Computed values

argutite (GeO2), point defect Ni(Ge), charge -2, spin 1, about D2h symmetry, nucleus: Ni with 6 O at 1.99 to 2.01 Å, part of the defect and with the most spin by r2SCAN on HSE06 geometries → Voronoi spin population of the atom 1.680 electrons
CoSi2(111) with Si–Co–Si trilayer termination and 24.6 O atoms nm⁻² adsorbed on the initially clean surface, removal of one surface atom as CoO(g), A = 1.10 nm² per surface cell by rev-vdW-DF2//r2SCAN+rVV10 (remark: not checked against measurements; a rebuilt layer, which a real surface needn't reach; an upper bound; the slab may be too thin) → ΔE_rem (minimum over sites found, any ligands supplied by the surface) 8.03 eV
hydroxylated hexagonal La2O3(0001), with 10.0 OH per nm², O atom (in AlClHO; bonded to H and Al; accepting an H bond from O) of the adsorbed product of the step O-AlMeCl* + H2O → O-AlCl(OH)* + CH4 (earlier: AlMe2Cl monomer binds at O-H and loses Me as CH4), coverage 0.83 per nm² by r2SCAN ΔSCF on r2SCAN+rVV10 geometries (remark: its lab check passed, but had no case like this; one of several forms of this termination; the surface is metastable, as it has a lower form; the substrate's O line converged slowly; the product may have lower forms; a little less sure, as it converged slowly) → oxygen 1s core-electron binding energy shift (ΔCEBE) from the same level in the substrate 3.53 eV, O 1s final-state shift vs. the substrate line 2.38 eV
amorphous indium tin zinc oxide (In:Sn:Zn = 4:1:1 in atomic ratio) with interstitial hydrogen, sample #5 (150 atoms), Fermi level at the CBM, relative to ½H2 by r²SCAN (remark: a learned potential made the glass; the activation energy is too high, to judge by measurements on In-Ga-Zn oxides) → E_f + Em (lowest formation energy, long-range migration barrier), q = +1 -0.45 eV
hydroxylated bixbyite In2O3(111), with 3.4 bridging OH per nm², reaction O-InCl2* + H2O → O-InCl(OH)* + HCl (co-reactant's ligand exchange; following O-H* + InCl3 → O-InCl2* + HCl; the grafted In is bonded to one O and one OH of the surface), 1.78 nm² cell by RPBE//r2SCAN+rVV10 (remark: r2SCAN+rVV10 missed its lab check on barriers; a higher saddle may lie on the way; the saddle may be that of another motion) → Ea from the adsorbed state 1.28 eV, apparent barrier referenced to separated reactants 0.77 eV, ΔE‡_rev, largest rise from a minimum to a saddle 0.07 eV, overall barrier height, largest energy difference between any state and a later, higher one, counting desorption 1.33 eV
4H-SiC [P63mc], F(i)–S(C) pair, 4H polytype, charge 0, spin 1/2, on the hexagonal site of C, about Cs symmetry, nucleus: Si with 3 C at 1.84 to 1.85 Å and 1 S at 2.16 Å, with the most spin by r2SCAN on HSE06 geometries (remark: probably depends on the cell's size; the isotropic part lacks core polarization) → Fermi-contact hyperfine coupling a for silicon-29 -49.5 MHz, A_dip(²⁹Si) (A∥ = A_iso + 2A_dip) -22.0 MHz
B4C [Cm], point defect Ar(i) by r²SCAN (remark: the guest may have taken a host atom's site) → nearest-neighbour Ar–C distance, charge state +2 1.71 Å, nearest-neighbour Ar–C distance, charge state 0 1.73 Å, nearest-neighbour Ar–C distance, charge state -2 1.75 Å
cuprite (Cu2O), point defect K(i), lowest-energy structure on the migration pathway by PBEsol (remark: a rival form or path lies close; not checked against measurements) → relaxation volume at charge +1, Fermi level at the top of the valence band 15.3 Å^3, V_rel (q = +1, EF = CBM) 18.2 Å^3
reaction Cu(P(CH3)3)(Cp)* → Cu(Cp)* + P(CH3)3* on Al-terminated θ-CuAl2(001) precovered with 21.9 Cu per nm², lateral cell area: 1.83 nm² by rev-vdW-DF2 (remark: this method missed its lab check on clean surfaces' barriers; an adsorbate's ring lies on the surface, and has nearly left its metal; it may split as it lands; the layer has a lower arrangement that the search missed; the layer is metastable) → energy barrier for the surface reaction from the adsorbed initial state 0.18 eV
Si(111) surface terminated by one H per top-layer Si, after replacement of 7.8 per nm² of the H by Cl, one impact of a neutral 50 eV Ar atom, perpendicular incidence, path 1.72 Å from Cl lying 2.1 Å above the top and 1.72 Å from Si lying at the top itself, slab temperature 0 K, at the time of largest force on the projectile by RPBE on r2SCAN geometries (remark: not checked against measurements; one trajectory, not a mean) → system potential energy measured from that of the unperturbed target and the free projectile 27.23 eV
hydroxylated (0001) surface of wurtzite ZnO with 5.6 bridging OH groups per nm², surface O atom (bonded to H and Zn, and to Hf of the adsorbate; donating an H bond to O; 0.6 Å above the adsorbate-free surface's top heavy atom) beside the adsorbed product of the step O-H* + Hf(NMe2)4 → O-Hf(NMe2)3* + HNMe2, adsorbate coverage of 0.92 per nm² by PBEsol ΔSCF on r2SCAN+rVV10 geometries (remark: its lab check passed, but had no case like this; the slab has an unscreened polarization field; the slab's own field lowers the top's lines by roughly 0.2 eV against the substrate's; the product may have lower forms) → O 1s binding energy (referenced to the vacuum level of the adsorbate-free surface, calibrated to one measured line) 534.40 eV, oxygen 1s core-electron binding energy shift (ΔCEBE) from the same level in the substrate 0.88 eV
perovskite PbTiO3 with 4 Zr for Ti in 8 formula units, one quasi-random cell, stress-free, space group Cc, pseudocubic axes a ≤ b ≤ c by r2SCAN+rVV10 (remark: not checked against measurements) → unit-cell edge length a 4.012 Å, unit-cell edge length b 4.090 Å, c 4.090 Å, volume per formula unit 67.11 Å^3, average bond angle at the anions bridging octahedra 163.6 °, maximum angular distortion of the unit cell from 90° 0.6 °
bare α-Al2O3(1-102), etch step *OH + *OH → *O + H2O(g) (H2O forming from OH and a neighbouring OH; once the site has reacted with 2 HBr), 1.22 nm² cell by r2SCAN+rVV10 (remark: not checked against measurements; the initial surface may have a lower form) → energy change on reaction to the separated products 3.02 eV, reaction energy to the adsorbed final state, before desorption 1.43 eV
an O vacancy near the interface of amorphous Al2O3 on bixbyite In2O3(001), 1.1 Å into the amorphous Al2O3 from interface 2, at a site bonded to 3 Al + 1 In by HSE06 (remark: one site in one model; a charge may be bound only by the small cell; this method missed its lab check) → Fermi contact coupling of 115In at the atom carrying the most spin, charge state +1 4716.0 MHz
CuCl(110), reaction Cu(C2H5)* → Cu vacancy + Cu(C2H5)(g) at a top Cu atom (originally bonded to 3 Cl), A = 1.60 nm² per surface cell by HSE06-D3(BJ)//r2SCAN+rVV10 (remark: not checked against measurements; the whole slab distorted, so it may not be the real surface) → energy required for desorption of the etch product 2.46 eV
dimerized (100) surface of Si0.5Ge0.5 with (2×1) periodicity and one chlorine atom adsorbed on each dimer atom, C atom (in C2H6Ga; bonded to 3 H and Ga; one of 2 alike) of reacted GaMe3 (split into C2H6ClGa (with Cl from the slab, on Cl) and CH3 (on Ge)), adsorbate coverage of 0.82 per nm² by r2SCAN ΔSCF on r2SCAN+rVV10 geometries (remark: its lab check passed, but had no case like this; one random arrangement of the alloy; other products may be lower) → C 1s binding energy (referenced to the vacuum level of the adsorbate-free surface, calibrated to one measured line) 289.10 eV